First-principles data

- rhombohedral KZn4Sb3O12 (R3, no. 146): DFT (r2SCAN) heat of formation -1.67 eV/atom
- rhombohedral Zr2GeTe (R3m, no. 160): DFT (r2SCAN) heat of formation -0.97 eV/atom
- rhombohedral Nd2N (R-3m, no. 166): vdW-DF-cx heat of formation -0.98 eV/atom
- monoclinic Hf8ON2 (C2/m, no. 12): DFT (r2SCAN) heat of formation -1.28 eV/atom
- monoclinic HfVO4 (P2/c, no. 13): r2SCAN+U heat of formation -3.17 eV/atom
- orthorhombic TiGeO4 (Cmmm, no. 65): r2SCAN+rVV10 heat of formation -2.63 eV/atom
- orthorhombic NbCoSi (Pnma, no. 62): DFT (r2SCAN) heat of formation -0.69 eV/atom
- orthorhombic Ca3CrN3 (Cmcm, no. 63): DFT (r2SCAN) heat of formation -1.09 eV/atom